Calculated properties

## HF2⁻-mediated ring-opening rupture of the Si-Si bond SiH(OH)-SiH2 in SiH(OH)(SiH2)5 in aqueous solution, a cluster model of a-Si, 3 further explicit waters, etchant at 1 mol/L, associative path
ωB97M-V/SMD//B3LYP-D4 results
remark: this method missed its lab check
free energy of the product complex with respect to the isolated reactants at 25 °C: -101.5 kJ/mol

## amorphous In-Ga-Zn oxide (In:Ga:Zn = 5:1:3), O atom (of a hydroxyl; neighbours Zn at 2.04 Å (which has 4 O), Zn at 2.04 Å (4 O), In at 2.26 Å (6 O); H at 0.978 Å; 0.98 Å from the defect) at interstitial H (charge -1; as a hydroxyl; nearest metals Zn at 2.6 Å, In at 2.6 Å, Ga at 2.6 Å, Zn at 2.6 Å and Ga at 2.7 Å)
HSE06 on r²SCAN geometries results
remark: such values missed their lab check; a learned potential made the glass; it may ionize in a larger cell; metals trap two of the electrons, and in HSE06 such forms are almost never as stable as charge +1; includes a lasting rearrangement of the glass
C_Q(¹⁷O): -5.63 MHz
electric field gradient asymmetry parameter: 0.50

## OH⁻-induced splitting of Si(OH)F2-GeH3 (SiGe model cluster) at its Si–Ge bond under aqueous conditions, 3 further explicit waters, etchant at 1 mol/L, associative path
ωB97M-V/C-PCM//B3LYP-D4 results
remark: this method missed its lab check
free energy of the product complex with respect to the isolated reactants at 25 °C: -152.1 kJ/mol

## a-In-Ga-O (cation ratio In:Ga = 3:1), In atom (bonded to 6 O; 3.66 Å from the defect) at interstitial H (charge +1; as a hydroxyl; nearest metals Ga at 2.5 Å, In at 2.6 Å, In at 2.9 Å, In at 3.0 Å and In at 3.1 Å)
HSE06 on r²SCAN geometries results
remark: such values missed their lab check, which had only other elements; a learned potential made the glass; the sign means little, as η is near 1
indium-115 quadrupolar coupling C_Q: -353 MHz

## reaction Si2H6* → SiH3SiH2* + H* on Si-terminated CoSi2(111) precovered with 0.7 iPr-dad per nm², 1.49 nm² cell, iPr-dad: 1,4-diisopropyl-1,4-diazabutadiene
harmonic transition-state theory on r²SCAN+rVV10//rev-vdW-DF2 results
remark: the same calculation in rev-vdW-DF2 missed its lab check on clean surfaces' barriers
log10 of the forward rate coefficient in s⁻¹ at 200 °C: 8.6
log10 of the forward rate coefficient in s⁻¹ at 300 °C: 9.2
log10 of the forward rate coefficient in s⁻¹ at 400 °C: 9.6
log10 kb (s⁻¹ per site, unit coverages) at 300 °C: -2.2
log10 of the reactive sticking coefficient at 300 °C, neglecting site blocking by the layer: -2.3

## Co (space group Fm-3m), Mn-F complex (substitutional Mn and off-center substitutional F on two Co sites), 108-site supercell, 2.94 Å apart, on lattice sites 2.48 Å apart, sharing no host neighbours, F beside 4 Co
RPBE on rescaled r²SCAN geometries results
remark: the same calculation in r2SCAN missed its lab check on indium's pairs in Cu and Ag; may include binding to the vacancy beside F
binding energy (positive for attraction): 0.053 eV

## Sb substituted at the W position in non-crystalline W36Si14N50, mean over sites
r2SCAN results
remark: not checked against measurements; a learned potential made the glass; the glass settled further at some sites; other atoms move most in some hops; sites were chosen for an easy hop of the host's atom
ΔE‡ for the hop into a neighboring W vacancy: 1.23 eV

## reaction ZrCp2Cl2* → ZrCp2Cl* + Cl* on Al-terminated D023-ZrAl3(110)
rev-vdW-DF2 results
remark: the barrier may be too low, as DFT didn't follow the whole path
length of the breaking Zr-Cl bond in the transition state: 3.39 angstrom
imaginary frequency of the transition state (magnitude, rigid slab): 69 cm^-1
net adsorbate charge at the transition state from Bader analysis: -0.75 e
E_ZPE(TS) − E_ZPE(IS): 0.00 eV

## InGaZnO4 (amorphous, quench rate = 3 K/ps), metal atom (of those within 4 Å) whose 1s level changes most at an O vacancy (charge +2)
HSE06 ΔSCF on r²SCAN geometries results
remark: not checked against measurements; a learned potential made the glass; without the cell's charged background, about 0.2 eV higher per unit of positive charge; some sites include a lasting rearrangement of the glass
mean In 3d core-level binding-energy shift over 15 In sites (relative to the In mean in the defect-free film): 0.34 eV
minimum In 3d core-level binding-energy shift over 15 In sites (relative to the In mean in the defect-free film): 0.01 eV
highest indium 3d binding-energy shift among the 15 sites occupied by indium, with that element's mean in the defect-free film taken as zero: 1.03 eV
In 3d ⟨ΔEb⟩ over the 5 sites with bonds to 4 O (zero at the mean In binding energy of the film without defects): 0.46 eV
In 3d ⟨ΔEb⟩ over the 7 sites with bonds to 5 O (zero at the mean In binding energy of the film without defects): 0.31 eV
In 3d ⟨ΔEb⟩ over the 3 sites with bonds to 6 O (zero at the mean In binding energy of the film without defects): 0.23 eV

## free-standing (011) slab of polar orthorhombic (Pca21) ZrO2 with 8 cation layers, polar axis c, with 1 × (Cl⁻ added on the positive face and H⁺ added on the negative face) per 38 Å² cell
r²SCAN+rVV10 results
remark: not checked against measurements; the bare film is only metastable; sensitive to the arrangement of H
shift in bulk-based ionization potential from the bare-slab value (averaged over both surfaces): 1.24 eV

## (-111) facet of monoclinic HfO2, bare before replacement of O by 2 Cl at 3.1 nm⁻², recoil ejection of Hf from the surface, kick along the outward normal to the Hf atom, which has 4 Hf-O and 2 Hf-Cl bonds to the surface and lies 2.33 Å below the highest atom, 1.31 nm² cell at 0 K, one trajectory after a recoil of 21.91 eV, the departing fragment being the kicked atoms with any ligands that hung on them, less any that have broken away
r²SCAN molecular dynamics results
remark: may be off, as the trajectory didn't conserve energy well
departing fragment's kinetic energy normal to the surface at 123.71 fs: 1.11 eV
departing fragment's kinetic energy normal to the surface at 193.58 fs: 0.36 eV
departing fragment's kinetic energy normal to the surface at 243.68 fs: 1.62 eV
departing fragment's kinetic energy normal to the surface at 284.27 fs: 0.85 eV
departing fragment's kinetic energy normal to the surface at 380.06 fs: 0.15 eV

## SiC (space group F-43m), substitutional Al on the Si site at the C-core 90° Shockley partial, Burgers vector 1/6⟨112⟩, line along ⟨110⟩, glide plane (111), core structure: glide set, with the double-period reconstruction, one defect per 12.3 Å of line
r2SCAN results
remark: this method missed its lab check in Si
dislocation binding energy of the defect with charge -1, positive if attractive: 0.51 eV